Simulation summary

Crystal  Symmetry  System  Method  Remark  Result
MgScVO4 (magnesium scandium vanadium oxide)  C2/m  -  r²SCAN + spin-orbit coupling  -  orbital moment μ_L of V for b-axis magnetisation -0.036 μB; m_L(V) with the spin axis along [1 0 −0.56] -0.033 μB
intermetallic Ti4MoCo5  P4/mmm  -  r²SCAN + spin-orbit coupling  -  Mo orbital magnetic moment (spin quantization axis along a) -0.009 μB
Tl3SbS4  P-1  electrons  HSE06 + spin-orbit coupling  -  maximum PF/τ at 300 K with a Seebeck coefficient of at least 100 μV/K in magnitude 4.8 ×10¹⁰ W/(m K² s)
intermetallic Fe3Co4Ir  P4/mmm  -  r²SCAN + spin-orbit coupling  -  orbital moment of Co for c-axis magnetisation 0.056 μB; orbital moment of Ir for c-axis magnetisation 0.181 μB; m_orb(Co) for M ∥ [110] 0.065 μB; m_orb(Ir) for M ∥ [110] 0.188 μB
Sr4SbNTe  Cmcm  -  r²SCAN + spin-orbit coupling  The undoped crystal's own electrons and holes change the coefficient by 10 μV/K or more up to 10¹⁹ per cm³ at 900 K, and the second set's often at heavier doping and lower temperature too. Those values hang on the gap, and on giving electrons and holes the same relaxation time. r2SCAN usually makes a gap too narrow. HSE06 gives these bands a gap of 1.09 eV  undoped a-axis Seebeck coefficient at 300 K -347 μV K⁻¹; undoped thermopower at 300 K with ∇T along b -210 μV K⁻¹
AuTeCl7  P-1  197Au Mössbauer spectrum  r²SCAN+rVV10  -  ΔE_Q(Au) -0.60 mm/s; V_zz at the Au nucleus -5.24 ×10²¹ V/m²; η_Q(Au) 0.67
In2Ti2O7 (indium titanium oxide)  C2/m  missing titanium atom  r²SCAN with HSE06 band edges  further charges may be stable  unpaired electron count at charge +4 2
RbOsIrP2 (rubidium osmium iridium phosphide)  I-4m2  193Ir Mössbauer spectrum  DFT-r2SCAN  -  ΔE_Q(Ir) 3.79 mm/s; V_zz at the Ir nucleus 24.6 ×10²¹ V/m²; η_Q(Ir) 0.00
intermetallic Ti3Fe8Ga  R3m  -  r²SCAN + spin-orbit coupling  -  anisotropy constant K -0.12 MJ/m³; E_MAE -0.015 meV per magnetic atom
RhMgTeO6  P-31c  -  DFT-r2SCAN  -  spin wave stiffness parameter D_sw 333 meV Å²; exchange stiffness 1.3 pJ/m
HfZrMoAu  P4mm  197Au Mössbauer spectrum  DFT-r2SCAN  -  ΔE_Q(Au) -2.48 mm/s; V_zz at the Au nucleus -23.4 ×10²¹ V/m²; η_Q(Au) 0.00
intermetallic ZrFeAl  Imma  -  r²SCAN + spin-orbit coupling  -  orbital moment μ_L of Zr for b-axis magnetisation -0.022 μB; orbital moment μ_L of Fe for b-axis magnetisation 0.061 μB; orbital moment μ_L of Al for b-axis magnetisation -0.003 μB; Zr orbital magnetic moment (spin quantization axis along a) -0.025 μB; Fe orbital magnetic moment (spin quantization axis along a) 0.072 μB; Al orbital magnetic moment (spin quantization axis along a) -0.003 μB
Ba3BiHf2O9 (barium bismuth hafnium oxide)  P-3m1  -  DFT-r2SCAN  -  CBM effective mass 14.00 m_e
InAl3Te4 (indium aluminum telluride)  P63mc  -  HSE06 + spin-orbit coupling  -  relaxation-time-normalized electrical conductivity of the undoped crystal at 600 K 3.2e-05 ×10¹⁸ per Ω m s; relaxation-time-normalized electrical conductivity of the undoped crystal at 900 K 0.0034 ×10¹⁸ per Ω m s
AlN/Si heterojunction  -  -  DFT-r2SCAN  a learned potential made the glass; this method failed its lab check  insulator density 2.978 g/cm^3; electronic contribution to the insulator's dielectric constant 4.407
Sn3GeO8  Immm  substitutional aluminum impurity at the tin site, Wyckoff position 4f (0.25, 0.5, 0), growth conditions most favorable for the defect  r²SCAN with HSE06 band edges  -  ΔH_f (E_F = E_VBM + E_g/2) 1.48 eV